Calculated properties

Crystal; Symmetry; Case; Functional; Remark; Result
RuAsTe; P21/c; -; r²SCAN with HSE06 band edges; -; "p-type doping limit above the VBM 0.12 eV; n-type pinning energy below the conduction band minimum 0.07 eV"
zircon-type hafnium silicate; -; F_O-Y_Hf associate; PBE0; the host may rearrange around F_O–Y_Hf(-2); charge-state transition level (0/2−) referenced to the VBM 6.24 eV
MnPt7; Fm-3m; (110) surface, ending in 4 Pt over MnPt3; r2SCAN; -; workfunction 5.13 eV
Cu2CdSiSeS3; Cm; V_Se defect, at the allowed chemical potentials that minimize its formation energy; r²SCAN with HSE06 band edges; -; "formation energy (charge +2, Fermi level at VBM) 1.08 eV; formation energy (charge +1, Fermi level at VBM) 2.04 eV; formation energy (charge 0, Fermi level at VBM) 1.79 eV; formation energy (charge -1, Fermi level at VBM) 3.65 eV; formation energy (charge -2, Fermi level at VBM) 5.78 eV"